DFT results

* amorphous SiO_x network with stoichiometry x = 1.5 (represented by Si44O66), reaction Si-Si + HF → Si-F + H-Si of one molecule with one Si-Si bond, for cleavage of one 2.42 Å bond chosen for its low TS energy, with attack on Si bound to 2 O and 2 Si, the leaving-group Si joined to 2 O and 2 Si at 101°, 105° and 125° to the cleaved bond: r²SCAN+rVV10 (remark: this method missed its lab check on reaction energies; the glass is a bond-switching model) free energy of reaction (each gas at 1 bar, 25 °C) -1.39 eV, free energy of reaction (each gas at 1 bar, 400 °C) -0.81 eV, free energy of reaction (each gas at 1 bar, 900 °C) -0.05 eV